Compound & Symmetry & Theory & Mean longitudinal polar phonon [meV] \\
\hline
Lu₃Ga₅O₁₂ garnet & - & DFT-r2SCAN & 66 \\
Hf3N4 & Fd-3m & DFT-r2SCAN & 72 \\
La2Ti2O7 & C2/m & DFT-r2SCAN & 68 \\
β-Li₃TaO₄ & - & DFT-r2SCAN & 81 \\
W₇MoSe₁₆ & P6̄m2 & r2SCAN+rVV10 and r2SCAN & 33 \\
La₃InS₆ & P2₁2₁2 & DFT-r2SCAN & 33 \\
PtP₂O₇ & P2₁/c & DFT-r2SCAN & 99 \\
BaMg₂P₂ & P3̄m1 & r2SCAN+rVV10 and r2SCAN & 35 \\
RhSbO4 & I41md & DFT-r2SCAN & 54 \\
RhSF & P3m1 & r2SCAN+rVV10 and r2SCAN & 40 \\
Ba3SeS2 & P-3m1 & r2SCAN+rVV10 and r2SCAN & 28 \\
Er2O2Se & P-3m1 & DFT-r2SCAN & 51 \\
FeGeS & P2₁/c & DFT-r2SCAN & 40 \\
BiGaSe₃ & Ama2 & r2SCAN+rVV10 and r2SCAN & 21 \\
Ca2TeSe & R-3m & r2SCAN+rVV10 and r2SCAN & 30 \\
LiSiON & Pca2₁ & DFT-r2SCAN & 98 \\
In2WO6 & P42/mnm & DFT-r2SCAN & 76 \\
Sr₄BiPO & I4mm & r2SCAN+rVV10 and r2SCAN & 25 \\
BiAsO₃ & P2₁/c & r2SCAN+rVV10 and r2SCAN & 44 \\
BaCaZnSe₃ & Cmcm & r2SCAN+rVV10 and r2SCAN & 22 \\
Ba₂CaSe₃ & P3̄m1 & r2SCAN+rVV10 and r2SCAN & 25 \\
Zn4TeSe3 & R3m & r2SCAN+rVV10 and r2SCAN & 29 \\
InTa₇O₁₉ & P6̄c2 & DFT-r2SCAN & 77 \\
NdY₃S₆ & P2₁/m & DFT-r2SCAN & 39 \\
CaAlPO & Pmc2₁ & DFT-r2SCAN & 57 \\
Zr2Pt2GaBi & I-42d & DFT-r2SCAN & 23 \\
Ag₂BeSnS₄ & I4̄2m & DFT-r2SCAN & 37 \\
Ga₂SiS & I4̄2d & DFT-r2SCAN & 37 \\
Sr₂MgBiSb & Cmc2₁ & r2SCAN+rVV10 and r2SCAN & 19 \\
SrMg₂As₂ & P3̄m1 & r2SCAN+rVV10 and r2SCAN & 29 \\
Ba₂ZrSe₄ & I4/mmm & r2SCAN+rVV10 and r2SCAN & 22 \\
MgSc₂HfS₆ & R3 & DFT-r2SCAN & 44 \\